First-principles data

compound; space group; functional; energy of mixing from MgZn2Ge3As6 and MgCd2Ge3As6 in the C2 structure [meV/atom]
As₆CdGe₃MgZn; P1; HSE06 hybrid DFT; 3.737